methylated a-SiO2 (SiOCH model) with 2.8 Si-CH3 and 1.4 OH per nm², tricarbonyl(trimethylenemethane)ruthenium adsorbed on a full inhibitor layer of (dimethylamino)dimethyl(3,3,3-trifluoropropyl)silane (bound by SiMe2(C2H4CF3)(NMe2) + H* → SiC5H10F3* + C2H7N; 0.7 per nm²), at a gas pressure of 10 Pa, in a 1.45 nm² simulation cell; transition-state theory on optB88-vdW//r2SCAN+rVV10 (remark: not checked against measurements; one patch of a glass that a learned potential made; the slab may have a lower form; with estimated vibrations); log10(θ) at adsorption-desorption equilibrium for the intact molecule, 250 °C, reactions ignored: -7.0
clean W(110), HfI4 adsorbed on a full inhibitor layer of (dimethylamino)trimethylsilane (bound by SiMe3(NMe2) → SiC5H14N* + ½ H2; 2.0 per nm²), at a gas pressure of 10 Pa, in a 1.48 nm² simulation cell; transition-state theory on optB88-vdW//r2SCAN+rVV10 (remark: not checked against measurements; it binds more strongly between the inhibitors; with estimated vibrations); log10(θ) at adsorption-desorption equilibrium for the intact molecule, 250 °C, reactions ignored: -8.9